Calculated properties

[r²SCAN] CePdZn in Pnma: average Bader volume of Ce = 21.3 Å3, average Bader volume of Pd = 23.7 Å3, average Bader volume of Zn = 17.2 Å3
[r²SCAN] Na2Ba6Ru2V2O17 in No. 194: incompressibility = 80 GPa